Simulation summary

Crystal  Symmetry  Case  Theory  Remark  Specific surface energy [J/m²]  experiment
intermetallic Ba₂Au₅Ga  I4mm  (100) slab, film thickness 16.3 Å  r²SCAN  -  0.7  -
intermetallic VMnGa  I4mm  (110) slab, film thickness 12.6 Å  HSE06  doubtful: it includes the strain energy of another functional's geometry  1.7  -
MgCd2Zn2Se5  R3m  (11-20) surface, 4.1 Å film  HSE03  doubtful: it includes the strain energy of another functional's geometry  0.3  -
strontium manganese palladium arsenide (SrMnPdAs₂)  I-4m2  (100) slab, film thickness 8.3 Å  MACE-MPA-0 (machine-learned potential)  -  0.7  -
Ge₂Lu₂O₇  C2/m  (110) slab, film thickness 5.4 Å  r²SCAN  -  1.2  -
Ni  Fm-3m  (111) surface, 6.0 Å film  r²SCAN  doubtful: it includes the strain energy of another functional's geometry  2.1  Ni (fcc, Fm-3m): mean surface energy 2.27 J/m² (value for 0 K)
scandium gallium nitride (Sc₅GaN₆)  C2/m  (010) slab, film thickness 9.4 Å  PBEsol  -  2.7  -
Hg₂SeTe₄Zn₃  R3m  (11-20) slab, film thickness 4.4 Å  PET-MAD-S 1.6 (machine-learned potential)  -  0.2  -